{"formula": "YPtAg(010) slab", "sg": "Cmcm", "case": "19.0 Å film", "xc": "HSE06", "calculated electronic band gap [eV]": 0.00}